Formula, Case, Functional, Remark, Shortest In–As bond length [angstrom], Longest In–As bond length [angstrom], Distance from surface In to the bonded N atom of the adsorbate [angstrom]
bare InAs(110) surface, "surface In atom (bonded to 3 As, and to N of the adsorbate; 0.2 Å below the adsorbate-free surface's top heavy atom) beside the adsorbed product of the step Hf(NMe2)4 → Hf(NMe2)3* + NMe2*, coverage 0.64 per nm²", r2SCAN+rVV10, the product may have lower forms, 2.62, 2.72, 2.10